At the r²SCAN level, GaIn<sub>5</sub>Ca<sub>2</sub> (space group #139) shows a shortest Ca–Ga bond length of 3.26 Å, a shortest Ca–In bond length of 3.26 Å and a closest In–In contact distance of 3.26 Å.
At the r²SCAN level, Ga<sub>4</sub>Y<sub>5</sub> (space group #12) shows a closest Ga–Ga contact distance of 2.60 Å and a shortest Y–Ga bond length of 2.94 Å.
According to r2SCAN+U, TiAm<sub>2</sub>O<sub>4</sub> (space group #139) has a shortest Ti–O bond length of 1.95 Å and a shortest Am–O bond length of 2.37 Å.
At the r²SCAN level, Co<sub>3</sub>Ti<sub>2</sub>Y (space group #123) shows a shortest Ti–Co bond length of 2.54 Å and a shortest Y–Co bond length of 2.94 Å.
At the r²SCAN level, ScPd4Sn (space group C2/m) shows a shortest Sc–Pd bond length of 2.75 Å and a shortest Pd–Sn bond length of 2.78 Å.
According to r²SCAN, Pd7Te3 (space group C2/m) has a shortest Pd–Te bond length of 2.64 Å.
At the r2SCAN+rVV10 level, Tl<sub>2</sub>NaK<sub>3</sub>I<sub>6</sub> (space group #12) shows a shortest Na–I bond length of 3.30 Å, a shortest K–I bond length of 3.45 Å and a shortest Tl–I bond length of 3.47 Å.
At the r²SCAN level, TmAgHfS4 (space group Imma) shows a shortest Ag–S bond length of 2.52 Å, a shortest Hf–S bond length of 2.53 Å and a shortest Tm–S bond length of 2.67 Å.
According to r²SCAN, Sc3Ru2RhSn3 (space group P-62m) has a shortest Rh–Sn bond length of 2.70 Å, a shortest Ru–Sn bond length of 2.75 Å and a shortest Sc–Ru bond length of 2.88 Å.
According to r²SCAN, IrPd8Pt2 (space group C2/m) has a closest Pd–Pd contact distance of 2.72 Å, a shortest Ir–Pd bond length of 2.74 Å and a closest Pt–Pt contact distance of 2.74 Å.
At the r²SCAN level, Ag3PO4 (space group Pmn21) shows a shortest P–O bond length of 1.54 Å and a shortest Ag–O bond length of 2.31 Å.
According to r²SCAN, Ir5In6 (space group Immm) has a shortest Ir–In bond length of 2.75 Å.